r2SCAN + T-matrix and Boltzmann transport gives Mn on Si's site in 4H-SiC (P63mc) (4H polytype, quasi-cubic (k) Si site, charge -1, 4 unpaired electrons, no free-carrier scattering, averaged over directions) (remark: this method missed its lab check on dopants that give free carriers; the defect's scattering is probably a little low; leaves out scattering by the defect's spin or reorientation; rough, as it's largely extrapolated to long waves; rough, as its electronic state depends on the k-points; sensitive to a small gap between the defect's levels) a lattice thermal conductivity at 300 K (1e21 defects/cm³) of 66.5 W/(m K).

ωB97M-V/SMD//B3LYP-D4 gives the first transition state in the aqueous cleavage of the Mo-O bond of MoO2(OH)-OMoO2OH (a cluster model of MoO3) by HF with H3O⁺ (3 further explicit waters, etchant at 1 mol/L, its parts already together, a path on which the metal first binds the new group; at this point: Mo-F forms) a Mo-O Wiberg bond order (bond to the leaving group) of 0.78, an intrinsic atomic orbital charge on the central Mo of 1.94 e and an intrinsic atomic orbital charge on the leaving O of -0.77 e.

HSE06 ΔSCF on r2SCAN+rVV10 geometries predicts that a C atom (in C2H4O; bonded to 3 H and C) of reacted MeCHO (turned into C2H5O2 (with OH from the slab, on Ti)) on OH-terminated anatase TiO2(001) (4.7 terminal OH nm⁻²) (at a coverage of 0.78/nm²) (remark: the real surface's full reconstruction is left out; other products may be lower) has a core-level C 1s binding energy (from the vacuum level of the adsorbate-free surface, calibrated to one measured line) of 290.15 eV.

TASK on r2SCAN geometries predicts that GaSb:Sn (F-43m, N_Sn = 5.5×10²⁰ cm⁻³, 3.12% of Ga sites) (ordered neutral dopants, r2SCAN+rVV10 lattice parameters of the pristine host, spin-orbit coupling neglected) (remark: the same calculation in HSE06 missed its lab check) has a computed change in the band gap on doping (between the host-like band edges) of -0.015 eV.

HSE06-D3(BJ) on r2SCAN+rVV10 geometries predicts that the antiparallel AbC BaaB stacking of a GaSe-prototype AlS layer on a PtS2 layer (stacking written from the bottom layer up, anion sites capitalized, lattice mismatch fully accommodated by strain) (remark: not checked against measurements) has an electrostatic potential step (vacuum above minus below) of 91.0 mV.

HSE06 predicts that the (C_Si + Ti_Si) complex in beta-Si3N4 (total spin moment of 1 μB in the -1 charge state and 0 μB in the -2 charge state, with a metastable structure in the -1 charge state) (remark: the spin is unsure; a lower electronic state was found; such values missed their lab check) has a relaxation energy (charge -1, from the geometry of charge -2) of 1.34 eV, a Huang Rhys factor (charge -1, from the geometry of charge -2) of 28, an effective phonon energy (charge -1, along the -1/-2 configuration coordinate) of 43 meV, a relaxation energy (charge -2, from the geometry of charge -1) of 1.36 eV, a Huang Rhys factor (charge -2, from the geometry of charge -1) of 19 and an effective phonon energy (charge -2, along the -1/-2 configuration coordinate) of 64 meV.

PBEsol on HSE06 geometries predicts that interstitial H (charge +1; 2.1 Å into the amorphous In2O3 from the interface; nearest its centre are H at 0.0 Å, O at 1.0 Å and O at 2.0 Å) in a stack of amorphous HfO2 on amorphous In2O3 (remark: atoms' shifts narrowly missed their lab check; one small model of the interface) has an initial-state O 1s binding-energy shift caused by the defect (one atom 2.8 Å from the defect's centre) of 0.17 eV, an initial-state O 1s binding-energy shift caused by the defect (one atom 2.9 Å from the defect's centre) of 0.38 eV, an initial-state Hf 4f binding-energy shift caused by the defect (one atom 3.0 Å from the defect's centre) of 0.19 eV, an initial-state O 1s binding-energy shift caused by the defect (one atom 3.2 Å from the defect's centre) of 0.21 eV, an initial-state Hf 4f binding-energy shift caused by the defect (one atom 3.2 Å from the defect's centre) of 0.08 eV and an initial-state O 1s binding-energy shift caused by the defect (one atom 3.3 Å from the defect's centre) of 0.13 eV.

DD-PBE0 on HSE06 geometries gives Li on Ga's site next to Sn on Ga's site in beta-Ga2O3 (C2/m) (charge 0, spin 1/2, on the Ga site with 6 O at a mean 2.00 Å and the Ga site with 6 O at a mean 2.00 Å, about C1 symmetry) a net spin on all the Ga atoms of -0.01 electrons, a net spin on all the Li atoms of 0.00 electrons, a net spin on all the O atoms of 1.01 electrons and a net spin on all the Sn atoms of 0.00 electrons.

r2SCAN on HSE06 geometries gives the (N_O + Zn_Al) complex in corundum (Al2O3) (charge +1, spin 1/2, about C1 symmetry, nucleus: Al with 6 O at 1.83 to 1.99 Å, 2.87 Å from the atom with the most spin) (remark: this charge is never the stable one; the isotropic part lacks core polarization) an isotropic ²⁷Al hyperfine coupling a of 14.6 MHz and an axial ²⁷Al hyperfine coupling b (A∥ = a + 2b) of 2.04 MHz.

HSE06 ΔSCF predicts that an O atom (bonded to 1 Si at 1.57 Å and 1 Al at 1.90 Å with an angle of 151°; bonded to the added Si; 0.4 Å into the amorphous Al2O3 from the interface) at a Ga dangling bond (backed by two As and one O) with Si in place of the Ga (charge +2; 0.9 Å into the In0.5Ga0.5As from the interface) in a stack of overlayer of Al2O3 on (001)-oriented In0.5Ga0.5As terminated by cations (remark: atoms' shifts narrowly missed their lab check; one small model of the interface; the alloy is an ordered stand-in; includes a wider rearrangement of the stack; the defect has rebonded away from its first site) has a core-level O 1s binding-energy shift (relative to the same atom without the defect) of 1.24 eV.

PBEsol + non-self-consistent spin-orbit coupling on rescaled r2SCAN geometries gives a freestanding [100]-oriented nanowire, 0.63 nm in diameter, of Pt2Si (I4/mmm) (8-atom Pt5Si3 repeat unit, axial transport at 300 K) (remark: not checked against measurements; partly reconstructed from the ideal cut; very sensitive to the Fermi level) a ballistic conductance of 1.03 G₀, a ballistic conductance per cross-sectional area of 0.257 ×10¹⁵ S/m², a ratio to the bulk's ballistic conductance per area of 0.535 and a ratio to the bulk's conductivity (at the same constant relaxation time) of 0.199.

r²SCAN gives interstitial B at the coincidence interface of Si-terminated CoSi2(111) with Ru(0001) (one solute atom per 0.86 nm², matched at 7:13 surface cells, rotated by 5.2°, Ru strained by 2% and 2%) (remark: not checked against measurements; an idealized interface, with no sites tried inside the Ru; it's nearly two separate defects in one place; on the faces it's nearly two separate defects; the conductor would break within itself first) a free-surface segregation energy from its most stable form, which pushes one Co off its site into an interstice, in bulk CoSi2 (negative if bound) (solute on the CoSi2 fracture surface) of -0.72 eV.